First-principles data

With PBEsol ΔSCF on r²SCAN geometries, we obtain for a pair made of Na on the Zn site and a S-site vacancy in zinc-blende ZnS (F-43m) (charge -1, atom: S with 3 Zn at 2.28 Å and 1 Na at 2.63 Å, 2.6 Å from the defect) (remark: such values missed their lab check, which had only other elements) a core-level S 2p binding-energy shift (relative to the perfect crystal) of -0.93 eV.
With r²SCAN ΔSCF, we obtain for a pair made of F on the O site and S on the O site in monoclinic HfO2 (charge -1, on the O site with 3 Hf at 2.04 to 2.14 Å, atom: S with 4 Hf at 2.36 to 2.68 Å, 5 O at 2.56 to 2.99 Å and 1 F at 2.65 Å, part of the defect) (remark: such values missed their lab check, which had only other elements) a core-level S 2p binding-energy shift (relative to S on O's site at charge 0) of -0.21 eV, an initial-state part of the S 2p shift (relative to S on O's site at charge 0) of -0.03 eV and a final-state (screening) part of the S 2p shift (relative to S on O's site at charge 0) of -0.18 eV.